Calculated properties

KAg2NbS4 (space group I-42m) was studied in HSEsol, where its formation enthalpy equals -0.8 eV per atom.

Within r²SCAN+rVV10, Tl2HfSe3 (space group P21/m) is found to have a formation enthalpy of -1.0 eV per atom.

Within DFT (PBE), ScTi2Al (space group #139) is found to have a formation enthalpy of -0.2 eV per atom.

Lu4C3 (space group #220) was studied in r2SCAN meta-GGA, where its formation enthalpy equals -0.5 eV per atom.